Simulation summary

r2SCAN gives the (101) surface of Cd2Zn2Te3Se [C2] a surface energy σ of 0.3 J/m^2. r2SCAN gives Sc3ZrN4 [Cmmm] a ρ of 5.08 g/cc, an energy above the convex hull of competing phases of -1 meV atom⁻¹, an E$_{coh}$ of 6.78 eV per atom and a density of states at the Fermi energy of 0.15 per eV per atom. r2SCAN predicts that the (001) surface of Y5HfN5 [C2/m] has a WF of 2.6 eV. Boltzmann equation in r²SCAN gives Al$_4$O$_{11}$Y$_4$ [P1, triclinic] a proportion of κ$_L$ due to wave-like phonon tunnelling at 300 K (Boltzmann equation, r2SCAN) of 7.34 %, a κ$_L$,max/κ$_L$,min at 300 K (r2SCAN, BTE) of 1.41, a κ$_{lat}$ along the lowest-conductivity axis (T = 300 K, BTE, r²SCAN) of 7.39 W/m·K, an average phonon linewidth-to-frequency ratio at 300 K from the Boltzmann transport equation with r2SCAN of 1.70 % and a r2SCAN BTE lattice thermal conductivity at 300 K, averaged over x, y and z of 9.09 W/m·K.